LAK + Boltzmann transport with a constant mean free path run on Na2CdSn (space group P63/mmc), r2SCAN structure (remark: the same calculation in r2SCAN missed its lab check; its Fermi surface is small, so slight doping could change this greatly; so anisotropic that a polycrystal's value can lie far from the mean) finished: ordinary weak-field Hall coefficient at 295 K (negative if electron-like) (field along a) = -475 ×10⁻¹⁰ m³/C, ordinary weak-field Hall coefficient at 295 K (negative if electron-like) (field along c) = 449 ×10⁻¹⁰ m³/C, ordinary weak-field Hall coefficient at 295 K (negative if electron-like) (averaged over directions) = -167 ×10⁻¹⁰ m³/C
LAK + Boltzmann transport with a constant mean free path run on hexagonal Y₅Si₃H (space group P6₃/mcm), r2SCAN structure (remark: the same calculation in r2SCAN missed its lab check; a lower, magnetic state may exist; the mean Hall coefficient's sign depends on the scattering that is assumed; so anisotropic that a polycrystal's value can lie far from the mean) finished: ordinary weak-field Hall coefficient at 295 K (negative if electron-like) (field along a) = -9.23 ×10⁻¹⁰ m³/C, ordinary weak-field Hall coefficient at 295 K (negative if electron-like) (field along c) = 28.0 ×10⁻¹⁰ m³/C, ordinary weak-field Hall coefficient at 295 K (negative if electron-like) (averaged over directions) = 3.17 ×10⁻¹⁰ m³/C
PBEsol + Boltzmann transport with a constant mean free path run on C15 Laves phase BaPt₂, r2SCAN structure (remark: the same calculation in r2SCAN missed its lab check; the mean Hall coefficient's sign depends on the scattering that is assumed) finished: ordinary weak-field Hall coefficient at 295 K (negative if electron-like) = -4.06 ×10⁻¹⁰ m³/C
r²SCAN + Boltzmann transport with a constant relaxation time run on rock-salt lanthanum monotelluride, r2SCAN structure (remark: this method missed its lab check on Hall coefficients for a constant mean free path; without dispersion, so weakly bound layers or chains may lie too far apart) finished: ordinary weak-field Hall coefficient at 295 K (negative if electron-like) = -3.70 ×10⁻¹⁰ m³/C
HSE06 + Boltzmann transport with a constant relaxation time run on trigonal LaAl₂Ge₂ (space group P-3m1), r2SCAN structure (remark: the same calculation in r2SCAN missed its lab check on Hall coefficients for a constant mean free path; so anisotropic that a polycrystal's value can lie far from the mean) finished: ordinary weak-field Hall coefficient at 295 K (negative if electron-like) (field along a) = -2.32 ×10⁻¹⁰ m³/C, ordinary weak-field Hall coefficient at 295 K (negative if electron-like) (field along c) = -1.91 ×10⁻¹⁰ m³/C, ordinary weak-field Hall coefficient at 295 K (negative if electron-like) (averaged over directions) = -2.18 ×10⁻¹⁰ m³/C
LAK + Boltzmann transport with a constant relaxation time run on tetragonal YCoIn₅ (space group P4/mmm), r2SCAN structure (remark: the same calculation in r2SCAN missed its lab check on Hall coefficients for a constant mean free path) finished: ordinary weak-field Hall coefficient at 295 K (negative if electron-like) (field along a) = 2.61 ×10⁻¹⁰ m³/C, ordinary weak-field Hall coefficient at 295 K (negative if electron-like) (field along c) = -3.42 ×10⁻¹⁰ m³/C, ordinary weak-field Hall coefficient at 295 K (negative if electron-like) (averaged over directions) = 0.602 ×10⁻¹⁰ m³/C
r²SCAN + Boltzmann transport with a constant relaxation time run on tetragonal LiNi₂P₂ (space group I4/mmm), r2SCAN structure (remark: this method missed its lab check on Hall coefficients for a constant mean free path; a component's sign depends on the scattering that is assumed) finished: ordinary weak-field Hall coefficient at 295 K (negative if electron-like) (field along a) = -1.50 ×10⁻¹⁰ m³/C, ordinary weak-field Hall coefficient at 295 K (negative if electron-like) (field along c) = -0.107 ×10⁻¹⁰ m³/C, ordinary weak-field Hall coefficient at 295 K (negative if electron-like) (averaged over directions) = -1.04 ×10⁻¹⁰ m³/C
r²SCAN + Boltzmann transport with a constant relaxation time run on Heusler ScPd₂Sn (space group Fm-3m), r2SCAN structure (remark: this method missed its lab check on Hall coefficients for a constant mean free path) finished: ordinary weak-field Hall coefficient at 295 K (negative if electron-like) = 3.63 ×10⁻¹⁰ m³/C
r²SCAN + SOC + Boltzmann transport with a constant relaxation time run on tetragonal Ta₅Sb₄ (space group I4/m), r2SCAN structure (remark: the same calculation in r2SCAN missed its lab check on Hall coefficients for a constant mean free path; a component's sign depends on the scattering that is assumed) finished: ordinary weak-field Hall coefficient at 295 K (negative if electron-like) (field along a) = -1.89 ×10⁻¹⁰ m³/C, ordinary weak-field Hall coefficient at 295 K (negative if electron-like) (field along c) = -12.6 ×10⁻¹⁰ m³/C, ordinary weak-field Hall coefficient at 295 K (negative if electron-like) (averaged over directions) = -5.45 ×10⁻¹⁰ m³/C
HSE06 + Boltzmann transport with a constant relaxation time run on CaPd2Al3 (space group P6/mmm), r2SCAN structure (remark: the same calculation in r2SCAN missed its lab check on Hall coefficients for a constant mean free path; a component's sign depends on the scattering that is assumed) finished: ordinary weak-field Hall coefficient at 295 K (negative if electron-like) (field along a) = -0.317 ×10⁻¹⁰ m³/C, ordinary weak-field Hall coefficient at 295 K (negative if electron-like) (field along c) = -1.47 ×10⁻¹⁰ m³/C, ordinary weak-field Hall coefficient at 295 K (negative if electron-like) (averaged over directions) = -0.702 ×10⁻¹⁰ m³/C
r²SCAN + Boltzmann transport with a constant mean free path run on C14 YOs₂ (space group P6₃/mmc), r2SCAN structure (remark: this method missed its lab check; a component's sign depends on the scattering that is assumed) finished: ordinary weak-field Hall coefficient at 295 K (negative if electron-like) (field along a) = 1.04 ×10⁻¹⁰ m³/C, ordinary weak-field Hall coefficient at 295 K (negative if electron-like) (field along c) = 1.89 ×10⁻¹⁰ m³/C, ordinary weak-field Hall coefficient at 295 K (negative if electron-like) (averaged over directions) = 1.32 ×10⁻¹⁰ m³/C
r²SCAN + Boltzmann transport with a constant relaxation time run on hexagonal ScCd₃ (space group P6₃/mmc), r2SCAN structure (remark: this method missed its lab check on Hall coefficients for a constant mean free path; the mean Hall coefficient's sign depends on the scattering that is assumed) finished: ordinary weak-field Hall coefficient at 295 K (negative if electron-like) (field along a) = -0.785 ×10⁻¹⁰ m³/C, ordinary weak-field Hall coefficient at 295 K (negative if electron-like) (field along c) = 0.584 ×10⁻¹⁰ m³/C, ordinary weak-field Hall coefficient at 295 K (negative if electron-like) (averaged over directions) = -0.328 ×10⁻¹⁰ m³/C